Computed values

r2SCAN run on InP (F-43m) with Sc on 6.25% of the In sites (1.2×10²¹ cm⁻³), periodic array of neutral dopants, at the undoped r2SCAN+rVV10 lattice, no spin-orbit coupling (remark: not checked against measurements) finished: centroid of the lowest Sc d-derived conduction-band level above the VBM = 2.36 eV, bottom of the lowest Sc d level in the conduction band, above the valence band edge = 1.98 eV, maximum energy of the lowest Sc d-derived band within the conduction band above E_VBM = 3.41 eV, filling of the lowest Sc d level in the conduction band = 0.0 %, Sc contribution to the lowest Sc d level in the conduction band = 48 %